Simulation summary

TiRu3Al2 (space group Cmmm), (010) surface, 19.0 Å film | r²SCAN+rVV10 | density of states within about 0.2 eV of the Fermi energy: 0.684 states/eV per atom
TiV3 (space group Cmcm), (001) surface, 4.2 Å film | PBEsol | density of states within about 0.2 eV of the Fermi energy: 1.211 states/eV per atom
Ir2ZnGa (space group P4/mmm) | HSE06 | density of states within about 0.2 eV of the Fermi energy: 0.181 states/eV per atom | average band velocity magnitude at E_F: 11.61 10⁵ m/s
Pt5In, slab model of the (010) surface, parent-cubic {110} orientation, thickness of about 8 Å, with replacement of the outermost platinum by gold | MS-PBEl | density of states within about 0.2 eV of the Fermi energy: 0.655 states/eV per atom
CoPt (space group P4/nmm) | HSE12s (remark: doubtful: the cells may be in different spin or electronic states, so their differences needn't come from the stated change) | density of states within about 0.2 eV of the Fermi energy: 0.656 states/eV per atom | electron spin polarization in an energy window around E_F: -65.60 % | maximum spin magnetic moment on a single atom: 2.266 μ_B; vs experimental value: CoPt (CuAuI type, P4/mmm): ordered moment 1.6 μB (for Co, ordered)
Rh3Ni (space group Pm-3m), (111) surface, 4.3 Å film | PBEsol (remark: doubtful) | density of states within about 0.2 eV of the Fermi energy: 1.795 states/eV per atom
CoAg2Cu3 (space group P-3m1), (11-20) slab, 8.0 Å slab | GAM | density of states within about 0.2 eV of the Fermi energy: 0.631 states/eV per atom | electron spin polarization in an energy window around E_F: -41.61 % | maximum spin magnetic moment on a single atom: 1.930 μ_B
Hf2FeIn (space group P4/mmm) | HISS | density of states within about 0.2 eV of the Fermi energy: 0.460 states/eV per atom
LaIrAl2 (space group R3m) | HSE06 | density of states within about 0.2 eV of the Fermi energy: 0.581 states/eV per atom | average band velocity magnitude at E_F: 4.502 10⁵ m/s
Co5GaAl4 (space group P4/mmm) | HSE06 | density of states within about 0.2 eV of the Fermi energy: 0.230 states/eV per atom
Ta4VMo (space group P4/mmm), (110) slab, 9.0 Å slab | HSE06 (remark: doubtful) | density of states within about 0.2 eV of the Fermi energy: 0.762 states/eV per atom
TiW2Mn (space group P4/nmm) | PBEsol | density of states within about 0.2 eV of the Fermi energy: 0.548 states/eV per atom